With r2SCAN meta-GGA, we obtain for a (101)-oriented surface of SrNi$_4$Sn$_2$ in I4/mcm (film thickness 10.9 Å) a mean nearest-neighbour (NN) spacing of 2.533 angstrom, a slab thickness d between the centres of the outermost atoms of 9.951 angstrom and a smallest interatomic separation of 2.299 angstrom.
Calculations on a (100)-oriented surface of Sr$_2$HfS$_4$ in Pbam (film thickness 7.3 Å) with HSE06 hybrid DFT yield a mean nearest-neighbour (NN) spacing of 2.614 angstrom, a slab thickness d between the centres of the outermost atoms of 6.495 angstrom and a smallest interatomic separation of 2.407 angstrom.
With HSE06 hybrid DFT, we obtain for a (010)-oriented surface of Cd$_4$HgS$_4$Se in Cm (film thickness 6.2 Å) a mean nearest-neighbour (NN) spacing of 2.500 angstrom, a slab thickness d between the centres of the outermost atoms of 4.653 angstrom and a smallest interatomic separation of 2.459 angstrom.
With r2SCAN meta-GGA, we obtain for a (101)-oriented surface of Ta$_3$Mo in P4/nmm (film thickness 9.4 Å) a mean nearest-neighbour (NN) spacing of 2.696 angstrom, a slab thickness d between the centres of the outermost atoms of 8.603 angstrom and a smallest interatomic separation of 2.589 angstrom.
Calculations on a (11$\bar{2}$0)-oriented surface of LaPdCuGa in R3m (film thickness 4.3 Å) with r2SCAN meta-GGA yield a mean nearest-neighbour (NN) spacing of 2.615 angstrom, a slab thickness d between the centres of the outermost atoms of 2.177 angstrom and a smallest interatomic separation of 2.478 angstrom.
With DFT (PBEsol), we obtain for a (110) film of HfZr2Ag (about 9 Å thick, with Nb for the outermost Zr) a mean nearest-neighbour (NN) spacing of 2.850 angstrom, a thickness between the outermost atoms of 6.623 angstrom and a d$_{NN}$ between a substituted site and the rest of the film of 2.777 angstrom.
With r2SCAN meta-GGA, we obtain for a (10$\bar{1}$0)-oriented surface of Ti$_3$Cu$_4$Ge$_2$ in P$\bar{6}$2m (film thickness 5.3 Å) a mean nearest-neighbour (NN) spacing of 2.431 angstrom, a slab thickness d between the centres of the outermost atoms of 3.900 angstrom and a smallest interatomic separation of 2.394 angstrom.
With r²SCAN+rVV10, we obtain for a sheet of GeBiSbTe4 in Pm (1 layer) a mean nearest-neighbour (NN) spacing of 2.948 angstrom, a thickness between the outermost atoms of 11.24 angstrom, a lattice constant a of 4.257 angstrom and a unit-cell parameter b of 7.371 angstrom.